DFT results

DFT (PBE) run on Cd₄Hg₂SSe₅ (P3m1, No. 156), Te_Se defect (site 5 of 5), 1 out of 15 (remark: doubtful: it includes the strain energy of another functional's geometry) finished: substitution energy E_sub = 0.36 eV
PBE+D3(BJ) run on Nb2S3Se (P3m1), neutral Se vacancy, 24-atom cell (remark: doubtful) finished: DOS near EF (about ±0.4 eV) = 0.550 states/eV per atom
MACE-MPA-0 (machine-learned potential) run on TiSnGeSiO₈ (P1, No. 1) finished: compression modulus = 17 GPa
DFT (PBE) run on Sc₅InN₆ (C2/m, No. 12), neutral V_N defect (next to 6 Sc), 24-atom supercell, elemental reference states finished: defect formation energy = 3.69 eV
MACE-MPA-0 (machine-learned potential) run on Sn₄SSeTe₂ (P2/m, No. 10), neutral S_Se defect, -1.5% biaxial strain in the (001) plane of the ordered structure, 32-atom supercell, referenced to the pure elements finished: defect formation energy = 0.07 eV
DFT (PBEsol) run on ScInAl₂O₆ (P3̄m1, No. 164), (101̄0) surface, 8.4 Å thick film finished: γ_surf = 1.13 J/m^2
DFT (PBEsol) run on FeB-type TiSi (Pnma), (001) surface, 5.0 Å film finished: WF = 4.36 eV
r2SCAN meta-GGA run on PbSnSeTe (R3m, No. 160) finished: cell volume per atom = 30.9 Å³ per atom
HSE06 hybrid DFT run on ZnBi₂Se₄, two-dimensional crystal finished: ionisation energy = 5.77 eV
DFT-LDA run on ZrSnHf2Si2O12 (C2) (remark: doubtful) finished: hole effective mass mh* harmonically averaged over directions = 3.362 m_0
DFT (PBE) run on PbTiCl₃I₃ (P3, No. 143), two-dimensional crystal, 1 layer thick finished: electron affinity = 5.12 eV
DFT-LDA run on TiVO₄ (Cm, No. 8) finished: ΔHf = -3.05 eV/atom